DFT results

Cd4SSe3 in Pmmm / optB86b-vdW (remark: doubtful) / density of electronic states g(E) within roughly 0.2 eV on either side of the Fermi level 0.155 states/eV per atom
MgCdC12 in No. 191 / revTPSS (remark: doubtful) / density of electronic states g(E) within roughly 0.4 eV on either side of the Fermi level 0.137 states/eV per atom
Ga4PAs2Sb in No. 8, on the lattice of In4PAs2Sb / GGA-PBEsol / average nearest-neighbor distance ⟨d_NN⟩ 2.589 Å / average Ga-site bond length (4 nearest neighbors) 2.662 Å
YInB2N4 in Cm, at 10 GPa / HSE06@PBE / calculated lowest direct band-gap energy E_dir 2.061 eV
Pd2BiAs in No. 187 / GGA-PBE / elastic-constant Debye temperature T_D 143.8 K
thortveitite-type Mg2As2O7, +1.6% uniaxial strain along [100], other dimensions held / GGA-PBEsol / total energy per atom referenced to zero strain 1.106 meV per atom / axial stress under uniaxial loading (tensile positive) 2.293 GPa
Nd3Mn4Cu4 in No. 63 / GGA-PBE / atomic volume 19.1 Å3/atom
ScNbN2I2 in No. 187, -1.5% uniaxial strain along [0001], other dimensions held / PBE+D3(BJ) / average nearest-neighbor distance ⟨d_NN⟩ 2.272 Å / minimum distance from I to its nearest neighbors 2.842 Å / maximum first-shell bond length around iodine 2.842 Å
Co4Ni3Cu in Pmmm / PET-OMat-S (machine-learned potential) / B_0 189 GPa
Ba3AsPO8 in R3m, +4.5% uniaxial strain along [0001] / r2SCAN meta-GGA / avg. transverse strain ε_T -1.109 %
EuMn6Sn6 in No. 191 / PBE+U / atomic volume 18.2 Å3/atom
Na3PBr6 in Fm-3m, at 1 GPa / SevenNet-0 (machine-learned potential) / atomic volume 30.3 Å3/atom
SnSi4C5 in No. 156, +2% uniaxial strain along [1-100] / GGA-PBEsol / atomic volume 11.6 Å3/atom
GeSiO4 in No. 4 / GGA-PBE / reciprocal of the direction-averaged inverse hole effective mass 2.713 mₑ
rutile HfO2 in No. 136, +2% uniaxial strain along [110] / GGA-PBEsol / static relative permittivity 28.2 [experiment: unstrained HfO2 (phase not stated): static permittivity 25 (298 K)]
Ba2WVO6 in No. 225 / PBE+U / formation energy from the elements -2.83 eV/atom
Sr2ZrSnO6 in No. 87 / r2SCAN meta-GGA / calculated energy gap 4.80 eV
Fe2OF3 in No. 38 / GGA-PBE (remark: doubtful: the cells may be in different spin or electronic states, so their differences needn't come from the stated change) / atomic volume 12.0 Å3/atom
Sr3Hf2SnO9 in No. 123 / TPSS / formation energy from the elements -3.05 eV/atom
Pb2SnTiO6 in No. 123 / GGA-PBE / average electron effective mass 0.30 mₑ
TiTaCo2Si2 in No. 11 / PET-OMat-S (machine-learned potential) / G_H 105.8 GPa / aggregate Young's modulus Y (VRH) 269.2 GPa
B2 VMn / GGA-PBEsol (remark: without LO-TO splitting) / highest optical phonon frequency at Γ 257 1/cm
WTaS4, sheet, on the lattice of WVS4 / GGA-PBE / electron work function 5.79 eV
Zn2TiSnO6 in No. 12 / MACE-MPA-0 (machine-learned potential) / G_H 66.37 GPa / aggregate Young's modulus Y (VRH) 168.9 GPa
CeAg2Ga2 in No. 139 / PET-OMat-S (machine-learned potential) / G_H 25.35 GPa / aggregate Young's modulus Y (VRH) 66.64 GPa / c11 82.87 GPa / c12 33.32 GPa / c13 58.09 GPa / c33 89.60 GPa
In5GaAs6 in No. 6, -0.75% biaxial strain in the (010) plane / PET-OMAD-S (machine-learned potential) / total energy per atom referenced to zero strain 0.974 meV per atom / mean in-plane stress σ_∥ (positive = tensile) -0.768 GPa
Tl2La2Sb2O in Imm2 / MACE-MPA-0 (machine-learned potential) / atomic volume 29.0 Å3/atom
CaLi9Co2 in No. 191 / GGA-PBEsol / density 1.774 g/cm³ / average nearest-neighbor distance ⟨d_NN⟩ 2.629 Å / unit-cell edge length a 9.154 Å / unit-cell parameter c 2.843 Å / avg. 1NN shell distance (Li site) 2.822 Å
LaLuAl2O6 in I-42m, +2% biaxial strain in the (001) plane / MACE-MPA-0 (machine-learned potential) / total energy per atom referenced to zero strain 7.637 meV per atom / mean in-plane stress σ_∥ (positive = tensile) 5.557 GPa
Li2TaVO6 in No. 83 / MS2 / formation energy from the elements -2.49 eV/atom
Al3AsSb2 in No. 156, -2% biaxial strain in the (10-10) plane / GGA-PBEsol / average electron effective mass 0.11 mₑ
EuLa3Rh2Al14 in Imm2 / PBE+U / unit-cell edge length a 6.155 Å / b 6.160 Å / unit-cell parameter c 22.03 Å